LiFe2F6 [P42nm]
functional: r2SCAN+U
average voltage vs. Li down to 1.5 V: 2.71 V
specific capacity for lithium down to 1.5 V: 576 mAh/g
volume change on Li uptake down to 1.5 V: 17 %